Calculated properties

La4Y2O9 (C2/m), +0.8% biaxial strain in the (001) plane
functional: DFT-PBE
distance from lanthanum to the furthest atom in its first coordination sphere: 2.718 Å
strain component in the direction normal to (001): -1.128 %